Computed values

DFT-r2SCAN predicts that SrCaMn2P4 [Amm2, No. 38] has a magnetic moment per atom of 0.00 μB/atom.
DFT-r2SCAN gives RhNbO4 [Cmm2] a magnetic moment per atom of 0.00 μB/atom.
r²SCAN+rVV10 predicts that NbVF6 [R-3, No. 148] has a magnetic moment per atom of 0.50 μB/atom.
DFT-r2SCAN predicts that Pb2BiO2(PO4) [Cmc21, No. 36] has a magnetic moment per atom of 0.00 μB/atom.
DFT-HSE06 predicts that La2MgS4 [Pnma, No. 62] has a magnetic moment per atom of 0.00 μB/atom.
DFT-r2SCAN predicts that CuInS2 [Pna21, No. 33] has a magnetic moment per atom of 0.00 μB/atom.
r²SCAN+U gives RbMnO2 [I-42d] a magnetic moment per atom of 1.00 μB/atom.
DFT-PBE gives ZrNb3 [Fm-3m, No. 225] a magnetic moment per atom of 0.00 μB/atom.
DFT-r2SCAN predicts that MgRu2Ge [Fm-3m] has a magnetic moment per atom of 0.00 μB/atom.
r²SCANh predicts that LiZnPS4 [I-4, No. 82] has a magnetic moment per atom of 0.00 μB/atom.
r²SCAN+rVV10 gives V2OTe2 [I4/mmm, No. 139] a magnetic moment per atom of 0.00 μB/atom.
DFT-r2SCAN gives TaNbC2 [R-3m] a magnetic moment per atom of 0.00 μB/atom.
DFT-r2SCAN predicts that KAlO2 [Pna21, No. 33] has a magnetic moment per atom of 0.00 μB/atom.
r²SCAN+rVV10 gives K2La2Ti3O10 [I4/mmm, No. 139] a magnetic moment per atom of 0.00 μB/atom.
DFT-r2SCAN gives Mg3Zr2N4 [R-3m, No. 166] a magnetic moment per atom of 0.00 μB/atom.
DFT-PBE predicts that Cr3Te4 [C2/m, No. 12] has a magnetic moment per atom of 1.43 μB/atom. Experimentally, it has a saturation moment per atom of 0.986 μB (monoclinic).